Simulation summary

formula	space group	system	theory	remark	result
PtNi2Al3	P4/mmm	Cd substituting for Al (14-fold site), 1 in 12	HISS	-	near-Fermi-level density of states (DOS, window half-width ≈ 0.4 eV) 0.258 states/eV per atom
Ga4N3P	I-42m	neutral vacancy on the P sublattice, 32-atom cell, μi = μi(pure element)	HSE06	doubtful: it includes the strain energy of another functional's geometry	energy of formation 3.21 eV
Fe2Pd6Ag	C2/m	-	HSE06	-	near-Fermi-level density of states (DOS, window half-width ≈ 0.2 eV) 0.382 states/eV per atom; near-EF spin polarization -44.19 %; maximum local spin moment 3.657 μ_B
Y9AgPd5Cu3	Cm	dopants far apart	r2SCAN+SOC	-	near-Fermi-level density of states (DOS, window half-width ≈ 0.4 eV) 0.635 states/eV per atom
ordered Hf0.5Zr0.5S2	Cm	-	PET-OMAD-S+D3(BJ) (machine-learned potential)	-	cell volume per atom 20.7 Å^3/atom
AuCu3	I4/mmm	(100) face, 3.7 Å thick	r2SCAN	-	surface energy γ 1.53 J/m2
NbN	Pm-3m	-	PBEsol+DMFT	-	maximum long-time d-shell magnetic moment in the paramagnetic phase 0.119 μ_B; largest instantaneous d-shell moment m_inst 1.618 μ_B; QP mass enhancement 1.109
Ti3AuN	Cmcm	C substituting for N, 1 in 6	r2SCAN	-	lattice constant a 3.090 Å; unit-cell parameter b 10.96 Å; length of lattice vector c 8.372 Å; mean dopant-site bond length (CN = 6) 2.109 Å; volumetric strain based on volume per atom 0.483 %